PBE run on TiSi3C4 (space group Pm, #6), at p = 3 GPa finished: DOS near EF (about ±0.2 eV) = 0.289 states/eV per atom
PET-MAD-S 1.6 (machine-learned potential) run on LiAgCl2 (space group R-3m, #166) finished: incompressibility = 39 GPa
PBEsol run on ordered Hf0.75Ti0.25O2 (space group Immm, #71), biaxial ε∥ = +2.25%, (001) plane finished: atomic volume = 12 Å³ per atom
PBE run on Li2TaNbO6 (space group R-3), at 2 GPa finished: hole effective mass mh* harmonically averaged over directions = 1.687 m₀
PBEsol run on AlGe2TaO6 (space group Fm-3m, #225), at p = 7.5 GPa finished: hole effective mass mh* harmonically averaged over directions = 0.399 m₀
PBE run on 4H-Ge (space group P63/mmc), started as P63/mmc finished: incompressibility = 60 GPa [expt.: Ge (diamond, Fd-3m): bulk modulus 76 GPa]
GFN1-xTB (tight binding) run on brookite TiO2, -1% uniaxial strain parallel to [001] finished: computed bandgap energy = 2.1 eV [expt.: unstrained TiO2 (brookite, Pbca): band gap 3.1 eV]
rVV10 run on orthorhombic GeS finished: formation energy per atom = -0.4 eV per atom [expt.: formation enthalpy -69 kJ/mol (orthorhombic)]